{"formula": "KZrTe2", "sg": "R3m", "case": "(11-20) surface, 8.1 Å film", "xc": "r²SCAN", "surface energy per unit area [J/m2]": 0.3}
{"formula": "BaSrCdPBi", "sg": "Cmc21", "case": "(100) surface, 6.9 Å film", "xc": "r²SCAN", "surface energy per unit area [J/m2]": 0.7}
{"formula": "Ca2Ag", "sg": "P-62m", "case": "(10-10) surface, 14.1 Å film", "xc": "r2SCAN+SOC", "remark": "doubtful: it includes the strain energy of another functional's geometry", "surface energy per unit area [J/m2]": 0.6}
{"formula": "Hf2Rh6C(111) slab", "sg": "Fm-3m, #225", "case": "4.6 Å film", "xc": "GGA-PBEsol", "surface energy per unit area [J/m2]": 2.5}
{"formula": "D019 WIr3", "sg": "P63/mmc", "case": "(10-10) surface, 4.8 Å film", "xc": "HSE", "remark": "doubtful: it includes the strain energy of another functional's geometry", "surface energy per unit area [J/m2]": 3.3}
{"formula": "SrScPd2Al(100) slab", "sg": "I-4m2, #119", "case": "8.5 Å film", "xc": "DFT-LDA", "remark": "doubtful: it includes the strain energy of another functional's geometry", "surface energy per unit area [J/m2]": 1.2}
{"formula": "CaPtSi(001) slab", "sg": "P2_13, #198", "case": "6.3 Å film", "xc": "SevenNet-0 (machine-learned potential)", "surface energy per unit area [J/m2]": 1.0}
{"formula": "Ag4Cu3(100) slab", "sg": "I4mm, #107", "case": "4.2 Å film", "xc": "r2SCAN+SOC", "remark": "doubtful: it includes the strain energy of another functional's geometry", "surface energy per unit area [J/m2]": 1.3}
{"formula": "V5Cr4Ni(110) slab", "sg": "P4/mmm, #123", "case": "6.1 Å film", "xc": "HSE", "remark": "doubtful: it includes the strain energy of another functional's geometry", "surface energy per unit area [J/m2]": 3.2}
{"formula": "HfZr2CN2", "sg": "I4/mmm", "case": "(100) surface, 9.7 Å film", "xc": "PET-OMat-S (machine-learned potential)", "surface energy per unit area [J/m2]": 2.7}
{"formula": "YAgSe2", "sg": "P-3m1", "case": "(11-20) surface, 4.0 Å film", "xc": "HSE", "surface energy per unit area [J/m2]": 0.4}
{"formula": "W3Al8", "sg": "C2/m", "case": "(100) surface, 8.9 Å film", "xc": "HSE03", "remark": "doubtful: it includes the strain energy of another functional's geometry", "surface energy per unit area [J/m2]": 2.5}
{"formula": "NiSi(100) slab", "sg": "Pmmn, #59", "case": "8.8 Å film", "xc": "r²SCAN", "surface energy per unit area [J/m2]": 1.6}
{"formula": "TaRhCuGa(110) slab", "sg": "F-43m, #216", "case": "4.3 Å film", "xc": "GGA-PBEsol", "surface energy per unit area [J/m2]": 2.0}
{"formula": "CaCoPdGe2(100) slab", "sg": "I-4m2, #119", "case": "4.1 Å film", "xc": "PET-OMat-S (machine-learned potential)", "surface energy per unit area [J/m2]": 1.0}
{"formula": "MgZr3Pt2PdAl2(010) slab", "sg": "Amm2, #38", "case": "6.2 Å film", "xc": "BEEF-vdW", "surface energy per unit area [J/m2]": 2.0}